Simulation summary

crystal  space group  system  functional  vacuum work function [eV]
Nb6Tc7Al  R-3  (10-11)-oriented surface  DFT (r2SCAN)  4.09
YPd4AuHg  Cmmm  (010)-oriented surface  DFT (r2SCAN)  4.50
LaTiN2  Pmmn  (103)-oriented surface  DFT (r2SCAN)  2.92
YHf2  P6/mmm  (11-21)-oriented surface  DFT (r2SCAN)  3.37
Ti2MoHg  Fm-3m  (110)-oriented surface  r2SCAN+rVV10  4.56
Ti2AuO  P63/mmc  (10-11) surface  DFT (r2SCAN)  3.95
PtAg2  Cmcm  (001)-oriented surface  r2SCAN+rVV10  5.00
Sc5Ge4  Pnma  (101) surface  DFT (r2SCAN)  4.14
W2AlGeSi2  Aem2  (100)-oriented surface  DFT (r2SCAN)  4.32
Pd20In4B3  P-3m1  (10-10)-oriented surface  DFT (r2SCAN)  4.61
Ba6SnO2  C2/m  (11-1)-oriented surface  r2SCAN+rVV10  2.36
LuHf2Pt3Sn2Bi  C2221  (100)-oriented surface  DFT (r2SCAN)  3.73
Ca3Lu2Ge5  Pbcm  (110)-oriented surface  DFT (r2SCAN)  3.20
NaFe4Pt2  P42/mnm  (310) surface  DFT (r2SCAN)  3.81
LiPt  P-6m2  (0001)-oriented surface  DFT (r2SCAN)  2.63
TiTa4Re4Os  R-3m  (10-17)-oriented surface  DFT (r2SCAN)  4.49